Simulation summary

r²SCAN gives TlTmS$_{2}$ in R-3m, no. 166 (species: O2) an energy given off on taking up O2 of 5.49 eV per molecule and a mass that the first step takes up as O2 of 2.9 %. r²SCAN gives CaNd$_{2}$Pd$_{2}$ in C2/m, no. 12 (species: O2) an energy given off on taking up O2 of 12.85 eV per molecule and a mass that the first step takes up as O2 of 3.0 %. r²SCAN predicts that Pd2ZrAl in R-3m (species: O2) has an energy given off on taking up O2 of 10.68 eV per molecule and a mass that the first step takes up as O2 of 6.4 %.